DFT results

Q: What does TASK on r²SCAN geometries give for BN in the cubic F-43m structure with 6.25% of the B atoms replaced by Zn (5.3×10²¹ cm⁻³) (periodically doped with neutral impurities, r2SCAN cell parameters from before doping, excluding SOC) (remark: not checked against measurements; its carriers are neither clearly free nor bound)?
A: The change in CBM energy due to doping, with the host atom cores as reference is 0.253 eV, the unfolded spectral weight of the conduction band minimum is 92 % and the fraction of the conduction band edge state on zinc is 9.8 %.

Task: estimate the HSE06 on r²SCAN geometries result for Zn₂SnO₄ (P₄₁₂₂) with 12.5% Ga substitution for Zn (3.1×10²¹ cm⁻³) (ordered neutral dopants, site CN = 6 (O neighbors), undoped-host lattice (r2SCAN), site sym. 2, w/o SOC) (remark: not checked against measurements; another form is close in energy, and other methods may prefer it).
Answer: change in CBM energy due to doping, with the host atom cores as reference -0.509 eV, unfolded spectral weight of the conduction band minimum 98 % and fraction of the conduction band edge state on gallium 4.9 %